Computed values

r²SCAN run on (21-31)-oriented rhombohedral Au3Ag3Ge4Si6P12 surface (space group #160) (remark: may be polar) finished: E_surf = 0.97 J m⁻²
r2SCAN+rVV10 run on (010)-oriented orthorhombic NbTe5 surface (space group #63) finished: E_surf = 0.15 J m⁻²
r²SCAN run on (101)-oriented tetragonal Au2BeSiTe4 surface (space group #82) (remark: perhaps lowered by a distortion) finished: E_surf = 0.25 J m⁻²
r²SCAN run on (111)-oriented cubic NbSc surface (space group #221) (remark: perhaps lowered by a distortion) finished: E_surf = 1.65 J m⁻²
r2SCAN+D3 run on (NO)(BF4) (space group P212121), (010) surface finished: E_surf = 0.20 J m⁻²
r²SCAN run on (001)-oriented tetragonal RuThAsO surface (space group #129) finished: E_surf = 1.39 J m⁻²
r2SCAN+rVV10 run on (10-11)-oriented hexagonal ReHfK2O6 surface (space group #187) (remark: may be polar) finished: E_surf = 0.87 J m⁻²
r²SCAN run on VCr2MnAl (space group R3m), (11-20) surface finished: E_surf = 2.28 J m⁻²
r²SCAN run on Bi2Ti2O7 (space group Fd-3m), (210) surface (remark: perhaps lowered by a distortion) finished: E_surf = 0.79 J m⁻²
r2SCAN+rVV10 run on Sn3SbTe2 (space group P-3m1), (12-32) surface finished: E_surf = 0.44 J m⁻²
r²SCAN run on (0001)-oriented hexagonal TiScB4 surface (space group #191) finished: E_surf = 3.47 J m⁻²
r2SCAN+rVV10 run on Ba3Sr3Ag4Te14 (space group P63/m), (11-22) surface finished: E_surf = 0.49 J m⁻²
r²SCAN run on Ir4Si3As (space group Pm), (011) surface finished: E_surf = 1.58 J m⁻²
r²SCAN run on YbBO3 (space group C2/c), (31-1) surface finished: E_surf = 0.92 J m⁻²
r²SCAN run on (111)-oriented tetragonal Cu3GeSe4 surface (space group #121) finished: E_surf = 0.51 J m⁻²
r²SCAN run on (101)-oriented tetragonal dimolybdenum boride surface (space group #87) finished: E_surf = 3.19 J m⁻²
r²SCAN run on ReOsAl (space group I4mm), (001) surface finished: E_surf = 2.65 J m⁻²
r2SCAN+rVV10 run on BaPt3Zn2 (space group P6/mmm), (10-11) surface finished: E_surf = 1.52 J m⁻²
r²SCAN run on NbSiSe (space group P4/nmm), (001) surface finished: E_surf = 0.06 J m⁻²
r²SCAN run on (11-3)-oriented monoclinic TiSc5B8O2 surface (space group #10) finished: E_surf = 2.18 J m⁻²
r2SCAN+rVV10 run on Ag3Au2Sb (space group P-62m), (10-11) surface finished: E_surf = 0.84 J m⁻²
r²SCAN run on (10-17)-oriented rhombohedral InIr3Ca2 surface (space group #166) finished: E_surf = 1.24 J m⁻²
r²SCAN run on (100)-oriented cubic FeWGe surface (space group #216), spin-paired calculation (remark: may be polar) finished: E_surf = 3.17 J m⁻²
PBEsol run on (10-10)-oriented hexagonal In3Li2Ge3 surface (space group #185) finished: E_surf = 0.58 J m⁻²